| compound | symmetry | functional | result |
|---|---|---|---|
| LiLa<sub>4</sub>CuO<sub>8</sub> | Cmmm, orthorhombic | r2SCAN meta-GGA | electrons per atom (filled shells, O 2p) 4.9; band centre from the valence band top (filled shells, O 2p) -2.19 eV |
| In<sub>3</sub>ZrF<sub>7</sub> | P1, triclinic | r2SCAN+rVV10 | electrons per atom (filled shells, In 5s) 1.6; band centre from the valence band top (filled shells, In 5s) -2.29 eV; electrons per atom (filled shells, In 5p) 0.7; band centre from the valence band top (filled shells, In 5p) -3.90 eV; electrons per atom (filled shells, Zr 4d) 1.5; band centre from the valence band top (filled shells, Zr 4d) -6.50 eV |
| AcURu<sub>2</sub> | R-3m, rhombohedral | r2SCAN meta-GGA | electrons per atom (filled shells, U 5f) 2.9; band centre from the Fermi level (filled shells, U 5f) -1.63 eV; electrons per atom (filled shells, Ru 4d) 7.1; band centre from the Fermi level (filled shells, Ru 4d) -2.71 eV |
| BiOTeSe<sub>2</sub> | P4/nmm, tetragonal | r2SCAN meta-GGA | electrons per atom (filled shells, Bi 6s) 1.9; band centre from the Fermi level (filled shells, Bi 6s) -10.39 eV; electrons per atom (filled shells, Bi 6p) 1.5; band centre from the Fermi level (filled shells, Bi 6p) -4.81 eV; electrons per atom (filled shells, O 2p) 5.0; band centre from the Fermi level (filled shells, O 2p) -4.31 eV |
| CoGaAsO | P4/nmm, tetragonal | r2SCAN meta-GGA | electrons per atom (filled shells, As 4s) 1.7; band centre from the Fermi level (filled shells, As 4s) -11.01 eV; electrons per atom (filled shells, As 4p) 3.4; band centre from the Fermi level (filled shells, As 4p) -3.39 eV; electrons per atom (filled shells, O 2p) 4.9; band centre from the Fermi level (filled shells, O 2p) -5.10 eV |
| Rb<sub>2</sub>Cu<sub>3</sub>FeF<sub>12</sub> | P1, triclinic | r2SCAN+U | electrons per atom (filled shells, Rb 4p) 6.0; band centre from the valence band top (filled shells, Rb 4p) -8.64 eV; electrons per atom (filled shells, Cu 3d) 8.9; band centre from the valence band top (filled shells, Cu 3d) -3.87 eV; electrons per atom (filled shells, Fe 3d) 5.5; band centre from the valence band top (filled shells, Fe 3d) -6.03 eV |
| CrW<sub>3</sub>(PO<sub>4</sub>)<sub>6</sub> | P1, triclinic | r2SCAN+U | electrons per atom (filled shells, Cr 3d) 4.0; band centre from the valence band top (filled shells, Cr 3d) -2.89 eV; electrons per atom (filled shells, W 5d) 3.2; band centre from the valence band top (filled shells, W 5d) -5.72 eV; electrons per atom (filled shells, P 3p) 1.0; band centre from the valence band top (filled shells, P 3p) -6.96 eV |
| Sr<sub>2</sub>CaPdPt<sub>6</sub>B<sub>2</sub> | R-3m, rhombohedral | r2SCAN meta-GGA | electrons per atom (filled shells, Pd 4d) 9.5; band centre from the Fermi level (filled shells, Pd 4d) -2.59 eV; electrons per atom (filled shells, Pt 5d) 9.0; band centre from the Fermi level (filled shells, Pt 5d) -3.70 eV; electrons per atom (filled shells, B 2p) 2.6; band centre from the Fermi level (filled shells, B 2p) -5.38 eV |
| Ba4Au3Al | Pmm2 | r2SCAN meta-GGA | electrons per atom (filled shells, Ba 5p) 6.0; band centre from the Fermi level (filled shells, Ba 5p) -14.32 eV; electrons per atom (filled shells, Au 5d) 9.8; band centre from the Fermi level (filled shells, Au 5d) -4.67 eV; electrons per atom (filled shells, Al 3p) 3.0; band centre from the Fermi level (filled shells, Al 3p) -1.50 eV |
| NiPt3Te8 | C2/m | r2SCAN+rVV10 | electrons per atom (filled shells, Te 5p) 4.1; band centre from the Fermi level (filled shells, Te 5p) -3.75 eV |
| Hf4NiZn | P4/mcc | r2SCAN meta-GGA | electrons per atom (filled shells, Hf 5d) 3.2; band centre from the Fermi level (filled shells, Hf 5d) -1.58 eV; electrons per atom (filled shells, Ni 3d) 8.8; band centre from the Fermi level (filled shells, Ni 3d) -2.57 eV; electrons per atom (filled shells, Zn 3d) 9.9; band centre from the Fermi level (filled shells, Zn 3d) -7.36 eV |
| Ca<sub>2</sub>PdZn<sub>4</sub>Ge<sub>3</sub> | P-4m2, tetragonal | r2SCAN meta-GGA | electrons per atom (filled shells, Pd 4d) 9.5; band centre from the Fermi level (filled shells, Pd 4d) -2.96 eV; electrons per atom (filled shells, Zn 3d) 10; band centre from the Fermi level (filled shells, Zn 3d) -7.66 eV; electrons per atom (filled shells, Ge 4s) 1.7; band centre from the Fermi level (filled shells, Ge 4s) -8.82 eV |
| Sc<sub>2</sub>Fe<sub>5</sub>GeB<sub>2</sub> | P4/mbm, tetragonal | r2SCAN meta-GGA | electrons per atom (filled shells, Sc 3d) 2.0; band centre from the Fermi level (filled shells, Sc 3d) -2.44 eV; electrons per atom (filled shells, Fe 3d) 6.8; band centre from the Fermi level (filled shells, Fe 3d) -2.55 eV; electrons per atom (filled shells, Ge 4s) 1.4; band centre from the Fermi level (filled shells, Ge 4s) -9.59 eV |
| Ag<sub>2</sub>Au<sub>3</sub>Ga | C2/c, monoclinic | r2SCAN meta-GGA | electrons per atom (filled shells, Ga 4p) 2.5; band centre from the Fermi level (filled shells, Ga 4p) -3.92 eV |
| La<sub>2</sub>MnRhO<sub>6</sub> | C2/m, monoclinic | r2SCAN+U | electrons per atom (filled shells, La 5d) 1.1; band centre from the valence band top (filled shells, La 5d) -4.03 eV; electrons per atom (filled shells, La 4f) 0.2; band centre from the valence band top (filled shells, La 4f) -3.04 eV; electrons per atom (filled shells, Mn 3d) 4.9; band centre from the valence band top (filled shells, Mn 3d) -4.14 eV |
| NH4Ho(SO4)2·H2O | P21/c | r2SCAN meta-GGA | electrons per atom (filled shells, S 3p) 1.2; band centre from the valence band top (filled shells, S 3p) -5.96 eV; electrons per atom (filled shells, O 2p) 4.9; band centre from the valence band top (filled shells, O 2p) -2.82 eV |
| Cu3GeO4 | Pmn21 | r2SCAN+U | electrons per atom (filled shells, Cu 3d) 9.6; band centre from the Fermi level (filled shells, Cu 3d) -2.61 eV; electrons per atom (filled shells, Ge 4s) 0.5; band centre from the Fermi level (filled shells, Ge 4s) -9.18 eV; electrons per atom (filled shells, Ge 4p) 1.0; band centre from the Fermi level (filled shells, Ge 4p) -6.28 eV |
| Ho2O2(CN2) | P-3m1 | r2SCAN meta-GGA | electrons per atom (filled shells, N 2p) 3.9; band centre from the valence band top (filled shells, N 2p) -2.96 eV |
| C13H17ClN4O | P-1 | r2SCAN+rVV10 | electrons per atom (filled shells, C 2p) 2.7; band centre from the valence band top (filled shells, C 2p) -4.84 eV; electrons per atom (filled shells, H 1s) 0.6; band centre from the valence band top (filled shells, H 1s) -5.32 eV; electrons per atom (filled shells, O 2p) 4.6; band centre from the valence band top (filled shells, O 2p) -3.12 eV |
| K<sub>2</sub>UNp<sub>2</sub>Se<sub>6</sub> | C2/m, monoclinic | r2SCAN+rVV10 | electrons per atom (filled shells, K 3p) 6.0; band centre from the valence band top (filled shells, K 3p) -14.08 eV; electrons per atom (filled shells, U 6d) 2.3; electrons per atom (filled shells, U 5f) 2.9; band centre from the valence band top (filled shells, U 5f) -0.64 eV; electrons per atom (filled shells, Np 6d) 1.9 |
| BaMgPt<sub>2</sub>Ga | I-4m2, tetragonal | r2SCAN meta-GGA | electrons per atom (filled shells, Ba 5p) 6.0; band centre from the Fermi level (filled shells, Ba 5p) -13.40 eV; electrons per atom (filled shells, Pt 5d) 9.3; band centre from the Fermi level (filled shells, Pt 5d) -3.24 eV; electrons per atom (filled shells, Ga 4s) 1.5; band centre from the Fermi level (filled shells, Ga 4s) -6.45 eV |
| SrB<sub>2</sub>S<sub>4</sub> | Cc, monoclinic | r2SCAN meta-GGA | electrons per atom (filled shells, B 2p) 2.3; electrons per atom (filled shells, S 3p) 4.5; band centre from the valence band top (filled shells, S 3p) -2.49 eV |
| AcNiOsO<sub>6</sub> | P312, trigonal | r2SCAN+U | electrons per atom (filled shells, Os 5d) 4.8; band centre from the valence band top (filled shells, Os 5d) -6.18 eV; electrons per atom (filled shells, O 2p) 4.8; band centre from the valence band top (filled shells, O 2p) -3.81 eV |
| HgSe | Pmmn | r2SCAN+rVV10 | electrons per atom (filled shells, Hg 5d) 9.9; band centre from the Fermi level (filled shells, Hg 5d) -6.86 eV; electrons per atom (filled shells, Se 4p) 4.9; band centre from the Fermi level (filled shells, Se 4p) -2.60 eV |